First-principles data

CsCl-type MnNi by DFT (r2SCAN) => average DOS within approximately ±0.4 eV of the Fermi level 0.491 states/eV per atom, near-E_F spin polarization -38.84 %, max. atomic spin moment m_s 3.860 μ_B
orthorhombic AgAu₃ (space group Cmmm, #65) by GAM (remark: doubtful) => average DOS within approximately ±0.4 eV of the Fermi level 0.262 states/eV per atom
tetragonal SnIn₂Ag₁₂Au (space group P4mm, #99), neutral native Au interstitial, 32 atoms/cell by vdW-DF => average DOS within approximately ±0.4 eV of the Fermi level 0.275 states/eV per atom
tetragonal Pt₂Si (space group I4/mmm, #139), Sb on the Pt site, on 1 of 16 sublattice sites by mBEEF => average DOS within approximately ±0.4 eV of the Fermi level 0.363 states/eV per atom
tetragonal AlIr₃V₂ (space group P4/mmm, #123), In on the Al site, on 1 of 4 sublattice sites by BEEF-vdW => average DOS within approximately ±0.4 eV of the Fermi level 0.855 states/eV per atom
tetragonal Sn₂CuS₄ (space group I4₁/amd, #141), Ag on the Cu site, on 1 of 4 sublattice sites by DFT (LDA) => average DOS within approximately ±0.4 eV of the Fermi level 0.379 states/eV per atom
Ca6Ag16N (space group Im-3m), Cd substituting for Ca, 1 in 12 by DFT-PBEsol => average DOS within approximately ±0.4 eV of the Fermi level 0.353 states/eV per atom
Ta3Ir (space group Pm-3n) by hybrid DFT (HSE06) => average DOS within approximately ±0.4 eV of the Fermi level 0.323 states/eV per atom
cubic InMgLi₂ (space group Fm3̄m, #225), Cu on the Li site, on 1 of 16 sublattice sites by DFT (LDA) => average DOS within approximately ±0.4 eV of the Fermi level 0.271 states/eV per atom
Ti5NbC3N3 (space group P3m1) by r²SCAN+D3(BJ) => average DOS within approximately ±0.4 eV of the Fermi level 0.328 states/eV per atom
tetragonal SnRh₂Ti (space group I4/mmm, #139), neutral Sn-on-Ti antisite defect, 32 atoms/cell by SOGGA11 (remark: doubtful: the average over energy may be far from the value at the Fermi level itself, and can even change the other way) => average DOS within approximately ±0.4 eV of the Fermi level 0.595 states/eV per atom
orthorhombic GaIn₄Te₄Se (space group Imm2, #44), neutral In-on-Te antisite defect (site 2 of 4), 30 atoms/cell by hybrid DFT (HSE06) => average DOS within approximately ±0.4 eV of the Fermi level 0.316 states/eV per atom
Co8PdS8 (space group I4/mmm), Zn substituting for Co, 1 in 16 by hybrid DFT (HSE06) => average DOS within approximately ±0.4 eV of the Fermi level 0.362 states/eV per atom
Ti3Bi (space group Pm-3n) by DFT-PBEsol => average DOS within approximately ±0.4 eV of the Fermi level 1.496 states/eV per atom
Ni6GeTe2 (space group I4mm), S substituting for Te (8-fold site), 1 in 8 by hybrid DFT (HSE06) => average DOS within approximately ±0.4 eV of the Fermi level 0.357 states/eV per atom
rhombohedral NbHf₂Al₄C₆ (space group R3̄m, #166), In on the Al site (4-fold site), on 1 of 16 sublattice sites by r²SCAN+SOC => average DOS within approximately ±0.4 eV of the Fermi level 0.173 states/eV per atom